Simulation summary

At the DFT (r2SCAN) level, AgInTe [Pnma] shows a density ρ of 6.96 g/cc, an energy relative to competing phases of 172 meV atom⁻¹ and a cohesive energy (E<sub>coh</sub>) of 2.66 eV/atom.
According to DFT (r2SCAN), Ti<sub>2</sub>Cu<sub>2</sub>In [P4/mbm] has a magnetic moment per atom of 0.00 μB/atom.
According to a fit to the RPA's screening (on r2SCAN's bands), LiBeSb [Pnma] has an inverse screening length μ of 1.18 Å⁻¹.
According to PBEsol with the coupling to phonons, Mg<sub>2</sub>Tl [P-62m] has a Sommerfeld coefficient of 4.01 mJ/(mol K²).
According to hybrid DFT (HSE06), AgI (silver(I) iodide) [R3m] has a calculated E<sub>g</sub>^dir of 2.28 eV. When AgI (wurtzite, P63mc) is measured, the band gap is 2.8 eV (300 K).
According to DFT (PBE), CeNiBe [P-62m] has an atomic volume of 16.1 Å^3/atom.
At the r2SCAN+rVV10 level, BaIn<sub>2</sub>Po<sub>4</sub> [I422] shows an atomic volume of 39.6 Å^3/atom.
At the DFT (PBEsol) level, LiPt<sub>2</sub>Cu [R-3m] shows a smallest principal value of the phonon-limited resistivity tensor at 300 K with spin-orbit coupling (SOC) of 4.15 μΩ cm, an anisotropy of the resistivity tensor (largest/smallest eigenvalue) with spin-orbit effects of 4.91, a Ziman electron-phonon resistivity at 77 K with SOC of 0.92 μΩ cm, a relative temperature coefficient of the electron-phonon resistivity, d(ln ρ)/dT, at 300 K with spin-orbit coupling (SOC) of 0.361 % per K, a Drude relaxation time at 300 K with spin-orbit coupling of 23.2 fs and a plasma frequency (PBEsol+SOC) of 6.10 eV.